Computed values

NbMoS4 [Cm], two-dimensional (2D) nanosheet, 1L by MACE-MPA-0 (machine-learned potential) (remark: doubtful: it includes the strain energy of another functional's geometry) -> formation energy -0.93 eV/atom
FeCoPd [I4mm] by PET-OMat-S (machine-learned potential) (remark: doubtful: it relaxed to a cell whose proportions differ from the given one's by over 8%) -> formation energy 0.01 eV/atom
Pd4Ni2Sn3 [Amm2] by MACE-MPA-0 (machine-learned potential) -> formation energy -0.37 eV/atom
Pd2Pt4Ge3 [Amm2] by PET-OMat-S (machine-learned potential) -> formation energy -0.45 eV/atom
Nd3InN [Pm-3m] by r2SCAN+rVV10 -> formation energy -0.93 eV/atom
WVO4 [Pmn21] by GGA-PBE -> formation energy -2.13 eV/atom
AlInGaPSb2 [C2221] by r2SCAN+rVV10 (remark: doubtful: it includes the strain energy of another functional's geometry) -> formation energy -0.27 eV/atom
Cu2WS2Se2 [Fmm2], sheet, 1 layer by rev-vdW-DF2 (remark: doubtful: it includes the strain energy of another functional's geometry) -> formation energy -0.32 eV/atom
KAgAlF5 [Pmmm] by GGA-PBEsol -> formation energy -2.72 eV/atom
2H β-gallium selenide, two-dimensional (2D) nanosheet, 1L by PBE+D3(BJ) -> formation energy -0.50 eV/atom
In2Al2S5O [C2] by SevenNet-0 (machine-learned potential) -> formation energy -0.93 eV/atom
cadmium germanium nitride [P3m1] by GGA-PBEsol -> formation energy 0.23 eV/atom